Calculated properties

| Formula | Symmetry | System | Method | Remark | Result | experimental value |
|---|---|---|---|---|---|---|
| ZnO (zinc oxide) | - | - | LDA | doubtful: it includes the strain energy of another functional's geometry | energy relative to zinc blende -6.39 meV per atom | - |
| ScYO3 | #156 | - | GW (G₀W₀@PBE) | - | theoretical band gap Eg 5.66 eV | ScYO3 (phase not stated): band gap 5.8 eV (film, co-sputtered on Ge) |
| ScBa2TaO6 | P4/mmm | P4/mmm order with 33% unlike pairs | SevenNet-0 (machine-learned potential) | - | volume 14.4 Å3/atom | - |
| PbO (lead(II) oxide) | #129 | in the unit cell of SnO | r²SCAN+rVV10 | without LO-TO splitting | highest Γ-point phonon frequency 503 cm-1 | - |